Relaxed structures from a DFT study of these cases:
- MoO2Cl2 adsorbed on a full inhibitor layer of aniline (bound by aniline → C6H6N* + H*; 3.6 per nm²) on bare CoSi2(111), ending in a Si-Co-Si trilayer
- the reaction MoO2Cl2 → MoO2Cl* + Cl* at a full inhibitor layer of aniline (bound by aniline → C6H6N* + H*; 3.6 per nm²) on bare CoSi2(111), ending in a Si-Co-Si trilayer
- the reaction [C6H5N]H* + MoO2Cl2 → [C6H5N]MoOCl2(OH)* at a full inhibitor layer of aniline (bound by aniline → C6H6N* + H*; 3.6 per nm²) on bare CoSi2(111), ending in a Si-Co-Si trilayer
- MoO2Cl2 adsorbed on a full inhibitor layer of aniline (bound by aniline → C6H6N* + H*; 3.6 per nm²), less one molecule per cell, on bare CoSi2(111), ending in a Si-Co-Si trilayer
- the reaction MoO2Cl2 → MoO2Cl* + Cl* at a full inhibitor layer of aniline (bound by aniline → C6H6N* + H*; 3.6 per nm²), less one molecule per cell, on bare CoSi2(111), ending in a Si-Co-Si trilayer

They can include metastable forms and reference structures, such as a clean host or a free molecule. Learned potentials proposed many of the starting structures, and made any amorphous part.

A slab (C24Cl2Co27H28MoN4O2Si54), relaxed in r2SCAN+rVV10 with the first 27 atoms held:
142
Lattice="11.2586 0 0 -5.6293 9.7502 0 0 0 30" pbc="T T F"
Si 0 0 6
Si 3.753 0 6
Si 7.506 0 6
Si -1.876 3.25 6
Si 1.876 3.25 6
Si 5.629 3.25 6
Si -3.753 6.5 6
Si 0 6.5 6
Si 3.753 6.5 6
Co 0 2.167 6.766
Co 3.753 2.167 6.766
Co 7.506 2.167 6.766
Co -1.876 5.417 6.766
Co 1.876 5.417 6.766
Co 5.629 5.417 6.766
Co -3.753 8.667 6.766
Co 0 8.667 6.766
Co 3.753 8.667 6.766
Si 1.876 1.083 7.532
Si 5.629 1.083 7.532
Si 9.382 1.083 7.532
Si 0 4.333 7.532
Si 3.753 4.333 7.532
Si 7.506 4.333 7.532
Si -1.876 7.583 7.532
Si 1.876 7.583 7.532
Si 5.629 7.583 7.532
Si 0.009 2.169 9.026
Si 3.742 2.188 9.033
Si 7.501 2.165 9.042
Si -1.875 5.428 9.03
Si 1.872 5.404 9.026
Si 5.657 5.414 9.032
Si -3.764 8.672 9.028
Si -0.001 8.664 9.034
Si 3.763 8.671 9.032
Co 3.774 4.353 9.848
Co -1.884 7.599 9.846
Co 1.885 7.573 9.828
Co 1.879 1.09 9.862
Co 5.603 1.088 9.853
Co 9.396 1.097 9.852
Co -0.015 4.322 9.851
Co 7.535 4.32 9.878
Co 5.624 7.573 9.864
Si 0.004 0 10.632
Si 7.509 0.001 10.561
Si 1.881 3.263 10.611
Si 5.636 3.255 10.643
Si -0.003 6.494 10.609
Si 7.507 6.495 10.63
Si 3.733 -0.001 10.666
Si -1.855 3.238 10.693
Si 3.745 6.509 10.655
Si 1.87 1.145 12.127
Si 5.554 1.074 12.119
Si 9.413 1.088 12.125
Si -0.02 4.307 12.131
Si 7.568 4.289 12.145
Si 3.801 4.399 12.1
Si 5.608 7.539 12.117
Si -1.857 7.611 12.101
Si 1.881 7.589 12.088
Co 7.467 0.023 12.836
Co 1.922 3.317 12.92
Co -0.02 6.514 12.918
Co 5.643 3.257 13.006
Co 7.511 6.458 12.991
Co 5.627 9.716 12.977
Co -1.815 3.214 13.121
Co 3.715 6.518 13.077
Co -1.929 9.736 13.077
Si -3.769 8.611 13.426
Si 3.759 2.246 13.535
Si -1.828 5.432 13.515
Si 1.793 5.461 13.491
Si 0.033 8.647 13.523
Si 3.664 8.731 13.487
Si 7.441 2.115 13.552
Si 5.668 5.398 13.574
Si 0.14 2.14 13.741
H 1.972 3.96 14.371
H -3.642 7.184 14.375
H -5.013 9.236 14.383
H 6.057 3.012 14.454
N 3.526 1.083 14.868
N 8.603 2.4 14.892
N 4.559 5.897 14.901
H 9.102 1.519 15.007
H 2.536 1.1 15.119
H 3.997 5.113 15.23
N 0.377 1.871 15.481
H -0.131 4.493 15.555
H 7.569 4.817 15.586
H 0.317 0.906 15.784
C 4.652 6.877 15.948
H -1.701 8.477 16.028
C 4.298 0.84 16.059
H 6.785 6.836 16.077
H 2.517 7.079 16.091
C 8.476 2.968 16.188
H 4.776 2.913 16.375
C 0.363 4.11 16.441
C 7.937 4.229 16.42
C 0.671 2.749 16.525
C 5.878 7.277 16.461
C 3.475 7.398 16.491
C -1.248 9.298 16.575
C 4.875 1.902 16.749
H 9.344 1.226 17.084
C 8.94 2.214 17.267
H 0.358 6.003 17.423
C 0.621 4.954 17.51
C 5.935 8.217 17.486
C 3.535 8.311 17.532
C 1.266 2.265 17.697
C 7.911 4.74 17.712
H 1.534 1.214 17.763
C -0.587 9.075 17.777
C 5.554 1.669 17.939
H 7.499 5.725 17.889
H -4.357 8.51 17.882
H 2.614 8.7 17.952
C 4.767 8.735 18.028
H -0.539 8.071 18.183
O 4.683 5.022 18.327
C 5.637 0.383 18.457
H 6.009 2.503 18.458
C 8.919 2.732 18.551
C 1.178 4.465 18.686
C 1.503 3.113 18.768
C 8.413 4.005 18.781
H 4.815 9.453 18.839
H 6.157 0.206 19.392
H 9.315 2.144 19.372
H 1.354 5.126 19.524
H 1.955 2.716 19.67
H 8.412 4.425 19.778
Mo 4.64 5.447 19.959
O 3.299 6.423 20.26
Cl 6.516 6.566 20.575
Cl 4.537 3.56 21.207

A slab (C24Cl2Co27H28MoN4O2Si54), relaxed in r2SCAN+rVV10 with the first 27 atoms held:
142
Lattice="11.2586 0 0 -5.6293 9.7502 0 0 0 30" pbc="T T F"
Si 0 0 6
Si 3.753 0 6
Si 7.506 0 6
Si -1.876 3.25 6
Si 1.876 3.25 6
Si 5.629 3.25 6
Si -3.753 6.5 6
Si 0 6.5 6
Si 3.753 6.5 6
Co 0 2.167 6.766
Co 3.753 2.167 6.766
Co 7.506 2.167 6.766
Co -1.876 5.417 6.766
Co 1.876 5.417 6.766
Co 5.629 5.417 6.766
Co -3.753 8.667 6.766
Co 0 8.667 6.766
Co 3.753 8.667 6.766
Si 1.876 1.083 7.532
Si 5.629 1.083 7.532
Si 9.382 1.083 7.532
Si 0 4.333 7.532
Si 3.753 4.333 7.532
Si 7.506 4.333 7.532
Si -1.876 7.583 7.532
Si 1.876 7.583 7.532
Si 5.629 7.583 7.532
Si 0.009 2.17 9.025
Si 3.742 2.185 9.033
Si 7.5 2.165 9.041
Si -1.872 5.422 9.031
Si 1.872 5.405 9.027
Si 5.654 5.413 9.033
Si -3.763 8.673 9.029
Si -0.004 8.667 9.035
Si 3.761 8.675 9.032
Co 3.771 4.349 9.848
Co -1.884 7.594 9.844
Co 1.882 7.575 9.824
Co 1.876 1.092 9.861
Co 5.603 1.09 9.856
Co 9.396 1.101 9.854
Co -0.01 4.319 9.857
Co 7.532 4.32 9.88
Co 5.623 7.576 9.859
Si 0.002 0.003 10.63
Si 7.51 0.002 10.56
Si 1.885 3.26 10.624
Si 5.634 3.254 10.646
Si -0.002 6.492 10.608
Si 3.742 6.507 10.648
Si 7.506 6.495 10.627
Si -1.854 3.242 10.695
Si -1.897 9.749 10.658
Si 5.549 1.075 12.126
Si 9.411 1.095 12.128
Si 1.868 1.151 12.127
Si -0.015 4.303 12.138
Si 7.569 4.291 12.146
Si 3.798 4.39 12.098
Si 5.603 7.542 12.109
Si -1.855 7.604 12.098
Si 1.877 7.591 12.083
Co 7.466 0.024 12.834
Co 1.934 3.309 12.948
Co -0.019 6.512 12.918
Co 5.642 3.257 13.017
Co 7.509 6.455 12.994
Co 5.625 9.722 12.975
Co -1.813 3.222 13.131
Co 3.71 6.519 13.053
Co -1.939 9.733 13.053
Si -3.778 8.606 13.401
Si 7.446 2.12 13.538
Si -1.825 5.436 13.527
Si 1.795 5.457 13.48
Si 0.032 8.645 13.521
Si 3.663 8.732 13.477
Si 3.776 2.229 13.574
Si 5.664 5.404 13.558
Si 0.137 2.148 13.752
H 1.966 3.967 14.394
H -3.671 7.189 14.376
H -5.012 9.234 14.376
H 6.027 3.159 14.475
N 3.475 1.032 14.877
N 8.585 2.417 14.896
N 4.535 5.902 14.865
H 9.09 1.541 15.023
H 2.474 1.073 15.08
H 3.996 5.1 15.191
N 0.352 1.849 15.497
H -0.026 4.517 15.643
H 7.499 4.822 15.579
H 0.27 0.873 15.761
C 4.594 6.872 15.922
C 4.142 0.483 16.015
H 2.457 7.117 15.958
H 5.736 1.92 16.11
H 6.718 6.8 16.148
C 8.409 2.977 16.192
H -2.949 8.673 16.18
C 7.825 4.22 16.418
C 3.4 7.411 16.408
C 5.302 1.031 16.549
C 5.799 7.242 16.504
C 0.545 2.672 16.604
C 0.305 4.051 16.565
C -2.058 9.11 16.62
H 9.303 1.254 17.101
C 8.848 2.222 17.28
C 3.423 8.314 17.46
Cl 4.035 4.011 17.598
C 5.815 8.154 17.557
C 5.87 0.462 17.685
C 7.691 4.688 17.72
C 0.402 4.809 17.724
H 0.19 5.872 17.675
C -1.48 8.539 17.742
H 1.165 1.032 17.848
C 0.939 2.093 17.819
H 2.487 8.709 17.833
H 7.22 5.644 17.903
H -4.499 8.413 18.022
C 4.632 8.696 18.035
H 6.754 0.922 18.108
H -1.928 7.658 18.189
C -0.321 9.092 18.282
C 8.724 2.703 18.574
C 8.138 3.94 18.802
C 0.727 4.215 18.941
H 4.648 9.394 18.864
C 1.003 2.851 18.976
H 0.135 8.653 19.162
H 9.094 2.109 19.402
Mo 4.01 5.078 19.598
O 2.903 6.343 19.653
H 8.028 4.326 19.808
H 0.744 4.804 19.849
O 5.538 5.741 19.837
H 1.277 2.375 19.91
Cl 3.636 3.645 21.309

A slab (C24Cl2Co27H28MoN4O2Si54), relaxed in r2SCAN+rVV10 with the first 27 atoms held:
142
Lattice="11.2586 0 0 -5.6293 9.7502 0 0 0 30" pbc="T T F"
Si 0 0 6
Si 3.753 0 6
Si 7.506 0 6
Si -1.876 3.25 6
Si 1.876 3.25 6
Si 5.629 3.25 6
Si -3.753 6.5 6
Si 0 6.5 6
Si 3.753 6.5 6
Co 0 2.167 6.766
Co 3.753 2.167 6.766
Co 7.506 2.167 6.766
Co -1.876 5.417 6.766
Co 1.876 5.417 6.766
Co 5.629 5.417 6.766
Co -3.753 8.667 6.766
Co 0 8.667 6.766
Co 3.753 8.667 6.766
Si 1.876 1.083 7.532
Si 5.629 1.083 7.532
Si 9.382 1.083 7.532
Si 0 4.333 7.532
Si 3.753 4.333 7.532
Si 7.506 4.333 7.532
Si -1.876 7.583 7.532
Si 1.876 7.583 7.532
Si 5.629 7.583 7.532
Si 0.027 2.185 9.033
Si 3.744 2.178 9.037
Si 7.515 2.19 9.031
Si -1.879 5.428 9.03
Si 1.873 5.388 9.034
Si 5.645 5.41 9.031
Si 3.779 8.645 9.029
Si -3.758 8.673 9.025
Si -0.022 8.652 9.027
Co 9.417 1.094 9.845
Co 3.763 4.341 9.843
Co 5.633 7.572 9.846
Co 1.886 1.088 9.856
Co 5.619 1.073 9.879
Co -0.011 4.338 9.853
Co 7.523 4.323 9.86
Co -1.881 7.6 9.858
Co 1.866 7.555 9.869
Si 7.533 0.01 10.347
Si 0.016 0 10.631
Si 1.874 3.262 10.623
Si 5.634 3.252 10.64
Si -0.022 6.486 10.648
Si 3.756 6.493 10.646
Si 7.508 6.484 10.615
Si 3.74 0.005 10.674
Si -1.861 3.239 10.663
Si 1.87 1.133 12.115
Si -0.018 4.335 12.127
Si 7.533 4.286 12.12
Si 3.789 4.379 12.091
Si 1.848 7.473 12.143
Si 5.635 7.528 12.089
Si -1.859 7.636 12.103
Si 5.566 1.137 12.172
Si 9.44 1.115 12.157
Co 1.856 9.697 12.549
Co 1.862 3.318 12.947
Co 9.407 3.191 13
Co 5.626 3.261 13
Co 3.744 6.505 13.014
Co 7.506 6.467 12.959
Co 5.649 9.701 12.962
Co -0.073 6.501 13.069
Co -1.92 9.737 13.07
Si 3.696 8.701 13.313
Si -3.762 8.595 13.447
Si 3.73 2.254 13.54
Si -1.934 5.419 13.494
Si 7.455 2.005 13.623
Si 1.865 5.416 13.632
Si 5.692 5.376 13.556
Si 0.048 8.76 13.557
Si 0.101 2.093 13.763
H 2.226 3.457 14.387
H -3.688 7.13 14.375
H -4.973 9.228 14.388
H 5.769 3.562 14.466
H 2.349 1.084 14.912
N 3.371 1.112 14.851
N 4.655 5.955 14.886
Cl -1.863 4.027 15.134
H 4.036 5.234 15.245
O 0.443 8.555 15.248
H 7.54 0.408 15.285
N 7.467 1.418 15.291
O 1.808 5.824 15.336
Mo 0.205 6.726 15.333
N 0.131 1.727 15.506
H -0.457 0.912 15.658
C 5.016 6.818 15.982
H 1.941 3.616 16.143
H 3.111 7.8 16.055
C 3.775 1.055 16.232
H 7.055 3.957 16.176
H 6.983 5.983 16.199
H 4.322 3.126 16.34
H -2.386 8.748 16.409
C 4.092 7.721 16.508
C 7.29 1.866 16.592
C 6.262 6.691 16.587
C 0.239 2.454 16.708
C 4.139 2.217 16.902
C 7.144 3.212 16.95
C 1.224 3.416 16.919
C -2.089 9.64 16.946
Cl -1.312 6.405 17.015
H 1.656 9.613 17.366
C 7.285 0.916 17.628
H 9.811 1.475 17.607
C 4.423 8.484 17.62
C 6.592 7.47 17.689
C -0.649 2.189 17.758
H 3.694 9.168 18.034
C 1.313 4.103 18.12
H -3.691 7.353 18.139
H 2.09 4.85 18.242
C 5.68 8.377 18.206
C 4.2 2.226 18.286
C 7.139 3.597 18.281
C -1.982 9.641 18.329
H 7.055 4.651 18.522
H 4.442 3.145 18.802
H -2.149 8.726 18.883
C 3.952 1.066 19.005
C 7.267 1.305 18.956
C -0.542 2.856 18.968
H 5.941 8.999 19.054
C 0.437 3.826 19.16
C 7.226 2.653 19.298
H 7.273 0.546 19.73
H -1.249 2.628 19.756
H 4.009 1.075 20.086
H 0.51 4.357 20.101
H 7.228 2.96 20.337

A slab (C24Cl2Co27H28MoN4O2Si54, net moment 1.3 μB), relaxed in r2SCAN+rVV10 with the first 27 atoms held:
142
Lattice="11.2586 0 0 -5.6293 9.7502 0 0 0 30" pbc="T T F"
Si 0 0 6
Si 3.753 0 6
Si 7.506 0 6
Si -1.876 3.25 6
Si 1.876 3.25 6
Si 5.629 3.25 6
Si -3.753 6.5 6
Si 0 6.5 6
Si 3.753 6.5 6
Co 0 2.167 6.766
Co 3.753 2.167 6.766
Co 7.506 2.167 6.766
Co -1.876 5.417 6.766
Co 1.876 5.417 6.766
Co 5.629 5.417 6.766
Co -3.753 8.667 6.766
Co 0 8.667 6.766
Co 3.753 8.667 6.766
Si 1.876 1.083 7.532
Si 5.629 1.083 7.532
Si 9.382 1.083 7.532
Si 0 4.333 7.532
Si 3.753 4.333 7.532
Si 7.506 4.333 7.532
Si -1.876 7.583 7.532
Si 1.876 7.583 7.532
Si 5.629 7.583 7.532
Si 0.024 2.18 9.033
Si 3.746 2.179 9.038
Si 7.514 2.191 9.032
Si -1.881 5.429 9.034
Si 1.873 5.387 9.041
Si 5.647 5.409 9.033
Si -3.763 8.674 9.023
Si -0.022 8.653 9.029
Si 3.786 8.653 9.03
Co -0.013 4.33 9.844
Co 3.766 4.34 9.846
Co -1.889 7.604 9.845
Co 1.878 7.559 9.85
Co 5.634 7.571 9.848
Co 1.885 1.086 9.852
Co 5.62 1.078 9.878
Co 9.415 1.098 9.857
Co 7.524 4.322 9.867
Si 7.528 0.003 10.342
Si 1.874 3.26 10.618
Si 5.637 3.253 10.647
Si -0.016 6.49 10.612
Si 3.756 6.493 10.648
Si 7.51 6.485 10.622
Si -5.612 9.748 10.632
Si 3.742 0.005 10.67
Si -1.86 3.243 10.675
Si 1.871 1.13 12.111
Si -0.015 4.336 12.121
Si 7.547 4.294 12.135
Si 3.784 4.381 12.099
Si 1.86 7.48 12.135
Si 5.642 7.526 12.093
Si -1.861 7.638 12.092
Si 5.569 1.128 12.179
Si 9.458 1.128 12.171
Co 1.871 9.714 12.541
Co 1.863 3.311 12.94
Co -1.847 3.2 13.019
Co 5.627 3.261 13.004
Co -0.061 6.506 12.957
Co 3.751 6.507 13.015
Co 7.508 6.463 12.97
Co 5.656 9.7 12.963
Co -1.921 9.738 13.054
Si 3.699 8.703 13.312
Si -3.758 8.593 13.445
Si 3.73 2.251 13.542
Si -1.89 5.458 13.509
Si 0.054 8.729 13.536
Si 7.457 2.01 13.635
Si 1.833 5.43 13.624
Si 5.69 5.373 13.568
Si 0.107 2.096 13.77
H 2.228 3.41 14.38
H -3.681 7.128 14.384
H -4.964 9.227 14.389
H 5.75 3.553 14.474
H 2.36 1.069 14.914
N 3.382 1.105 14.852
N 4.641 5.951 14.887
Cl -1.821 4.056 15.15
H 4.001 5.241 15.237
O 0.403 8.562 15.21
H 7.471 0.399 15.287
N 7.455 1.413 15.296
O 1.764 5.776 15.302
Mo 0.146 6.714 15.394
N 0.127 1.718 15.507
H -0.465 0.904 15.653
C 4.991 6.815 15.985
H 1.935 3.609 16.145
H 3.069 7.763 16.06
C 3.785 1.061 16.235
H 7.101 3.959 16.177
H 6.969 6.003 16.205
H 4.341 3.131 16.323
H -2.382 8.755 16.433
C 4.053 7.703 16.511
C 7.293 1.865 16.598
C 6.24 6.704 16.589
C 0.244 2.432 16.716
C 4.154 2.228 16.893
C 1.23 3.393 16.927
C 7.175 3.214 16.953
C -2.087 9.654 16.96
Cl -1.317 6.401 17.144
H 1.613 9.613 17.371
C 7.268 0.915 17.633
H 9.823 1.441 17.616
C 4.375 8.471 17.623
C 6.56 7.491 17.689
C -0.636 2.153 17.769
H 3.636 9.144 18.037
C 1.326 4.067 18.135
H -3.72 7.389 18.137
C 5.634 8.385 18.205
C 4.212 2.251 18.278
C 7.179 3.601 18.284
H 2.102 4.817 18.257
C -1.987 9.671 18.344
H 7.12 4.657 18.523
H 4.459 3.174 18.784
H -2.162 8.761 18.906
C 3.952 1.101 19.007
C 7.258 1.307 18.961
C -0.519 2.807 18.986
H 5.888 9.012 19.051
C 0.461 3.775 19.18
C 7.246 2.656 19.301
H 7.247 0.548 19.736
H -1.219 2.57 19.778
H 4.003 1.122 20.089
H 0.542 4.296 20.126
H 7.255 2.964 20.339

A slab (C24Cl2Co27H28MoN4O2Si54), relaxed in r2SCAN+rVV10 with the first 27 atoms held:
142
Lattice="11.2586 0 0 -5.6293 9.7502 0 0 0 30" pbc="T T F"
Si 0 0 6
Si 3.753 0 6
Si 7.506 0 6
Si -1.876 3.25 6
Si 1.876 3.25 6
Si 5.629 3.25 6
Si -3.753 6.5 6
Si 0 6.5 6
Si 3.753 6.5 6
Co 0 2.167 6.766
Co 3.753 2.167 6.766
Co 7.506 2.167 6.766
Co -1.876 5.417 6.766
Co 1.876 5.417 6.766
Co 5.629 5.417 6.766
Co -3.753 8.667 6.766
Co 0 8.667 6.766
Co 3.753 8.667 6.766
Si 1.876 1.083 7.532
Si 5.629 1.083 7.532
Si 9.382 1.083 7.532
Si 0 4.333 7.532
Si 3.753 4.333 7.532
Si 7.506 4.333 7.532
Si -1.876 7.583 7.532
Si 1.876 7.583 7.532
Si 5.629 7.583 7.532
Si -0.002 2.163 9.037
Si 3.765 2.179 9.035
Si 7.492 2.155 9.033
Si -1.888 5.417 9.036
Si 1.872 5.412 9.039
Si 5.649 5.403 9.027
Si -3.77 8.672 9.022
Si -0.004 8.675 9.029
Si 3.754 8.688 9.03
Co 1.89 1.09 9.821
Co 3.766 4.353 9.845
Co -1.889 7.599 9.848
Co 5.612 7.568 9.833
Co 5.619 1.063 9.881
Co 9.375 1.104 9.875
Co -0.021 4.321 9.863
Co 7.525 4.309 9.868
Co 1.884 7.598 9.86
Si -0.012 6.494 10.509
Si 0.007 0.008 10.575
Si 5.632 3.244 10.621
Si 1.876 3.254 10.597
Si 3.752 6.5 10.631
Si 7.503 6.483 10.591
Si 7.508 0.022 10.658
Si -1.863 3.254 10.705
Si -1.895 9.748 10.659
Si 5.588 1.041 12.146
Si 1.886 1.139 12.066
Si 9.419 1.116 12.139
Si 7.547 4.298 12.133
Si 3.778 4.387 12.088
Si 5.629 7.524 12.063
Si -1.885 7.576 12.106
Si 1.946 7.598 12.078
Si -0.045 4.318 12.172
Co 0.046 6.551 12.748
Co 1.895 3.27 12.916
Co 7.462 6.451 12.932
Co -5.573 9.736 12.868
Co 5.606 3.232 12.962
Co 1.879 9.749 13.033
Co -1.834 3.253 13.121
Co 3.706 6.555 13.079
Co -1.958 9.738 13.063
Si -3.768 8.588 13.394
Si 3.737 2.233 13.525
Si 7.434 2.183 13.519
Si 1.793 5.343 13.51
Si 5.65 5.375 13.514
Si -0.13 8.67 13.545
Si 3.888 8.721 13.452
Si -1.845 5.492 13.594
Si 0.114 2.127 13.745
H -3.851 7.154 14.343
H -5.017 9.27 14.288
H 5.983 3.03 14.42
H 2.068 3.423 14.399
O 2.967 9.258 14.744
N 3.398 1.085 14.838
Mo 1.68 7.728 14.778
N 8.498 2.425 14.926
N 4.531 5.679 14.88
H 2.383 1.11 14.97
H 3.991 4.821 14.98
H 9.014 1.558 15.06
O 1.664 5.849 15.099
N 0.289 1.695 15.466
H 7.196 4.716 15.611
Cl -1.568 6.169 15.595
H 0.1 0.722 15.667
H 5.821 7.937 15.661
H -0.04 4.294 15.807
C 3.952 0.809 16.132
C 8.224 2.932 16.227
C 4.597 6.253 16.176
H -2.641 8.646 16.227
H 5.01 2.673 16.32
C 7.529 4.116 16.449
C 5.298 7.422 16.454
C 0.578 2.428 16.625
C 0.365 3.799 16.674
C 4.717 1.751 16.809
C -2.071 9.388 16.776
H 3.348 4.699 16.996
Cl 1.283 8.3 16.955
H 9.184 1.244 17.149
C 3.923 5.595 17.209
C 8.68 2.189 17.32
H 1.308 0.728 17.723
C 7.328 4.572 17.747
C 1.075 1.784 17.763
C 0.606 4.516 17.836
H 0.422 5.584 17.841
C 5.328 7.918 17.752
H 6.804 5.507 17.903
H 5.879 8.825 17.964
C 5.062 1.53 18.137
C -1.733 9.177 18.103
C 3.955 6.099 18.498
C 8.492 2.656 18.61
H -2.041 8.259 18.591
H 5.651 2.275 18.656
C 4.645 0.377 18.79
C 7.821 3.855 18.829
C 4.66 7.264 18.779
C 1.308 2.498 18.928
C 1.066 3.868 18.976
H 3.417 5.575 19.278
H 8.871 2.077 19.444
H 4.918 0.211 19.825
H 1.692 1.978 19.799
H 7.677 4.226 19.837
H 4.681 7.664 19.785
H 1.233 4.422 19.893

A slab (C24Cl2Co27H28MoN4O2Si54), relaxed in r2SCAN+rVV10 with the first 27 atoms held:
142
Lattice="11.2586 0 0 -5.6293 9.7502 0 0 0 30" pbc="T T F"
Si 0 0 6
Si 3.753 0 6
Si 7.506 0 6
Si -1.876 3.25 6
Si 1.876 3.25 6
Si 5.629 3.25 6
Si -3.753 6.5 6
Si 0 6.5 6
Si 3.753 6.5 6
Co 0 2.167 6.766
Co 3.753 2.167 6.766
Co 7.506 2.167 6.766
Co -1.876 5.417 6.766
Co 1.876 5.417 6.766
Co 5.629 5.417 6.766
Co -3.753 8.667 6.766
Co 0 8.667 6.766
Co 3.753 8.667 6.766
Si 1.876 1.083 7.532
Si 5.629 1.083 7.532
Si 9.382 1.083 7.532
Si 0 4.333 7.532
Si 3.753 4.333 7.532
Si 7.506 4.333 7.532
Si -1.876 7.583 7.532
Si 1.876 7.583 7.532
Si 5.629 7.583 7.532
Si 0.007 2.162 9.038
Si 3.742 2.172 9.024
Si 7.495 2.179 9.042
Si -1.887 5.42 9.042
Si 5.655 5.408 9.037
Si -3.762 8.68 9.019
Si -0.024 8.681 9.043
Si 3.772 8.679 9.042
Si 1.881 5.392 9.051
Co 1.883 1.089 9.831
Co 5.605 1.102 9.849
Co 3.777 4.324 9.834
Co -1.895 7.606 9.839
Co 1.877 7.581 9.818
Co 5.64 7.579 9.828
Co 9.379 1.104 9.89
Co -0.011 4.315 9.854
Co 7.527 4.319 9.892
Si 7.487 0.004 10.5
Si -0.006 6.497 10.519
Si 0.013 0.007 10.601
Si 1.893 3.252 10.619
Si 3.754 6.494 10.568
Si 7.503 6.496 10.621
Si 3.736 0.023 10.671
Si -1.858 3.253 10.712
Si 5.63 3.258 10.671
Si 1.888 1.138 12.099
Si 5.543 1.127 12.127
Si 0.006 4.322 12.141
Si 3.774 4.318 12.104
Si 5.617 7.546 12.074
Si 1.928 7.61 12.121
Si -1.877 7.651 12.092
Si 9.459 1.126 12.205
Si 7.54 4.304 12.162
Co 7.5 0.083 12.753
Co -0.005 6.55 12.784
Co 1.905 3.273 12.947
Co 3.742 6.484 12.861
Co -5.607 9.711 12.893
Co 3.701 0.021 13.048
Co 7.507 6.482 12.977
Co 5.615 3.249 13.055
Co -1.81 3.272 13.135
Si -1.804 5.484 13.431
Si -3.772 8.631 13.413
Si 0.048 8.695 13.395
Si 5.631 5.42 13.544
Si 1.829 5.475 13.519
Si 3.695 8.717 13.543
Si 7.455 2.161 13.579
Si 0.112 2.131 13.725
Si 3.734 2.753 14.19
H -5.084 9.186 14.308
H 1.608 3.223 14.394
H -3.775 7.203 14.379
H 5.973 2.945 14.491
N 3.585 1.064 14.843
N 4.525 6.022 14.803
N 8.533 2.588 14.968
H 2.596 0.979 15.09
H 9.102 1.775 15.208
H 7.96 5.248 15.309
O 1.871 5.663 15.256
N 0.177 1.689 15.437
H 2.491 7.791 15.368
C 3.504 8.189 15.456
H 0.09 0.697 15.614
O 3.617 3.625 15.613
H 1.076 5.328 15.705
C 4.509 7.11 15.705
H -2.089 8.304 15.684
C 4.334 0.534 15.966
C 8.36 3.33 16.188
H -0.513 4.16 16.172
C 8.168 4.707 16.222
C -1.455 8.934 16.3
H 8.247 0.092 16.524
H 5.275 2.384 16.547
Mo 3.636 5.299 16.455
H 6.478 6.723 16.483
C 5.665 7.431 16.497
C 3.511 9.23 16.482
C 0.609 2.375 16.573
C 5.165 1.328 16.749
C 0.181 3.675 16.852
H 1.822 0.742 17.261
C 5.656 8.493 17.34
H 8.662 1.604 17.414
C 8.529 2.67 17.405
C -2.979 5.406 17.419
H -3.07 6.486 17.413
C -0.788 8.393 17.39
C 4.516 9.365 17.378
C 1.449 1.733 17.49
H -0.904 7.339 17.616
C 5.811 0.781 17.854
Cl 5.173 4.599 18.015
Cl 2.526 6.62 18.05
H -4.781 8.651 18.027
H 10.113 0.384 18.141
C 0.531 4.278 18.051
C 0.035 9.191 18.177
H 0.157 5.267 18.273
H 6.421 1.431 18.469
C 8.585 3.363 18.605
C 8.498 4.746 18.618
C 1.812 2.351 18.677
C 1.346 3.626 18.971
H 0.56 8.766 19.022
H 2.476 1.839 19.364
H 8.742 2.813 19.526
H -2.677 5.3 19.545
H 1.632 4.121 19.889
